Simulation summary

r2SCAN+rVV10 gives La3AlC3 (Pmma) (face: (2 1 0)) a γ_(210) for the most stable termination of 0.94 J/m² and a work function Φ of the (210) surface (lowest-energy termination) of 2.48 eV.